{"formula": "amorphous arsenic-selenium-sulfur (36 at.% As, 31 at.% Se and 33 at.% S)", "xc": "r2SCAN+rVV10", "remark": "a learned potential made the glass; its conductivities tend to be high", "Cahill minimum lattice thermal conductivity at 300 K [W/mK]": 0.28, "high-temperature k_min from the Cahill model [W/mK]": 0.29, "P-wave velocity V_P [km/s]": 2.30, "transverse acoustic velocity [km/s]": 1.22}
{"formula": "amorphous Al50Mg40Si10 oxide", "xc": "r2SCAN+rVV10", "remark": "a learned potential made the glass", "Cahill minimum lattice thermal conductivity at 300 K [W/mK]": 1.3, "high-temperature k_min from the Cahill model [W/mK]": 1.7, "P-wave velocity V_P [km/s]": 7.32, "transverse acoustic velocity [km/s]": 3.99}
{"formula": "amorphous Al27.8Ba6.8Hf5.6O59.8", "xc": "r2SCAN+rVV10", "remark": "a learned potential made the glass", "Cahill minimum lattice thermal conductivity at 300 K [W/mK]": 0.99, "high-temperature k_min from the Cahill model [W/mK]": 1.1, "P-wave velocity V_P [km/s]": 5.51, "transverse acoustic velocity [km/s]": 2.99}
{"formula": "amorphous germanium-silicon-tellurium-selenium (15 at.% Ge, 21 at.% Si, 56 at.% Te and 8 at.% Se)", "xc": "r2SCAN+rVV10", "remark": "a learned potential made the glass; its conductivities tend to be high", "Cahill minimum lattice thermal conductivity at 300 K [W/mK]": 0.26, "high-temperature k_min from the Cahill model [W/mK]": 0.26, "P-wave velocity V_P [km/s]": 2.33, "transverse acoustic velocity [km/s]": 1.29}
{"formula": "amorphous Si58Ca37Al5 oxynitride with 44% N", "xc": "r2SCAN+rVV10", "remark": "a learned potential made the glass", "Cahill minimum lattice thermal conductivity at 300 K [W/mK]": 1.2, "high-temperature k_min from the Cahill model [W/mK]": 1.5, "P-wave velocity V_P [km/s]": 6.93, "transverse acoustic velocity [km/s]": 3.86}
{"formula": "amorphous La17.6Hf11.2Sr11.2O60", "xc": "r2SCAN+rVV10", "remark": "a learned potential made the glass", "Cahill minimum lattice thermal conductivity at 300 K [W/mK]": 0.70, "high-temperature k_min from the Cahill model [W/mK]": 0.76, "P-wave velocity V_P [km/s]": 4.29, "transverse acoustic velocity [km/s]": 2.21}
{"formula": "amorphous Si2Te3", "xc": "r2SCAN+rVV10", "remark": "a learned potential made the glass; its conductivities tend to be high", "Cahill minimum lattice thermal conductivity at 300 K [W/mK]": 0.28, "high-temperature k_min from the Cahill model [W/mK]": 0.28, "P-wave velocity V_P [km/s]": 2.52, "transverse acoustic velocity [km/s]": 1.40}
{"formula": "amorphous germanium-arsenic-selenium (17 at.% Ge, 8 at.% As and 75 at.% Se)", "xc": "r2SCAN+rVV10", "remark": "a learned potential made the glass; its conductivities tend to be high", "Cahill minimum lattice thermal conductivity at 300 K [W/mK]": 0.24, "high-temperature k_min from the Cahill model [W/mK]": 0.24, "P-wave velocity V_P [km/s]": 2.04, "transverse acoustic velocity [km/s]": 1.08}
{"formula": "amorphous Ga26Ge12Se62", "xc": "r2SCAN+rVV10", "remark": "a learned potential made the glass; its conductivities tend to be high", "Cahill minimum lattice thermal conductivity at 300 K [W/mK]": 0.34, "high-temperature k_min from the Cahill model [W/mK]": 0.35, "P-wave velocity V_P [km/s]": 2.71, "transverse acoustic velocity [km/s]": 1.53}
{"formula": "amorphous C:H (74 at.% C and 26 at.% H, mass density 2.023 g cm⁻³)", "xc": "r2SCAN+rVV10", "remark": "a learned potential made the glass", "Cahill minimum lattice thermal conductivity at 300 K [W/mK]": 1.8, "high-temperature k_min from the Cahill model [W/mK]": 3.2, "P-wave velocity V_P [km/s]": 10.3, "transverse acoustic velocity [km/s]": 5.75}
{"formula": "amorphous Nb18.5Si7.9Zr3.9O69.7", "xc": "r2SCAN+rVV10", "remark": "a learned potential made the glass; the cells have voids", "Cahill minimum lattice thermal conductivity at 300 K [W/mK]": 0.85, "high-temperature k_min from the Cahill model [W/mK]": 0.94, "P-wave velocity V_P [km/s]": 4.74, "transverse acoustic velocity [km/s]": 2.68}
{"formula": "amorphous Si23B12.4O64.6", "xc": "r2SCAN+rVV10", "remark": "a learned potential made the glass", "Cahill minimum lattice thermal conductivity at 300 K [W/mK]": 0.91, "high-temperature k_min from the Cahill model [W/mK]": 1.0, "P-wave velocity V_P [km/s]": 5.08, "transverse acoustic velocity [km/s]": 2.92}
{"formula": "amorphous germanium-tellurium (42 at.% Ge and 58 at.% Te)", "xc": "r2SCAN+rVV10", "remark": "a learned potential made the glass; its conductivities tend to be high", "Cahill minimum lattice thermal conductivity at 300 K [W/mK]": 0.30, "high-temperature k_min from the Cahill model [W/mK]": 0.30, "P-wave velocity V_P [km/s]": 2.53, "transverse acoustic velocity [km/s]": 1.43}
{"formula": "amorphous germanium-arsenic-tellurium (6 at.% Ge, 39 at.% As and 55 at.% Te)", "xc": "r2SCAN+rVV10", "remark": "a learned potential made the glass; its conductivities tend to be high", "Cahill minimum lattice thermal conductivity at 300 K [W/mK]": 0.25, "high-temperature k_min from the Cahill model [W/mK]": 0.26, "P-wave velocity V_P [km/s]": 2.26, "transverse acoustic velocity [km/s]": 1.22}
{"formula": "amorphous Si35Hf34La31 oxynitride with 29% N", "xc": "r2SCAN+rVV10", "remark": "a learned potential made the glass", "Cahill minimum lattice thermal conductivity at 300 K [W/mK]": 0.87, "high-temperature k_min from the Cahill model [W/mK]": 0.96, "P-wave velocity V_P [km/s]": 4.87, "transverse acoustic velocity [km/s]": 2.50}
{"formula": "amorphous Si33S67", "xc": "r2SCAN+rVV10", "remark": "a learned potential made the glass; its conductivities tend to be high", "Cahill minimum lattice thermal conductivity at 300 K [W/mK]": 0.35, "high-temperature k_min from the Cahill model [W/mK]": 0.35, "P-wave velocity V_P [km/s]": 2.85, "transverse acoustic velocity [km/s]": 1.56}